Calculated properties

| Compound | Case | Method | Remark | Quadrupole coupling C_Q of ¹⁷O [MHz] |
|---|---|---|---|---|
| low-density amorphous structure of InGaZnO4 at 5.24 grams per cubic centimetre | O atom (bonded to 2 Ga and 1 Zn; 3.85 Å from the defect) at interstitial H (charge +1; as a hydroxyl; nearest metals Ga at 2.4 Å, Ga at 2.5 Å, Zn at 2.9 Å, Zn at 3.1 Å and Ga at 3.2 Å) | HSE06 on r²SCAN geometries | such values missed their lab check; a learned potential made the glass | 5.08 |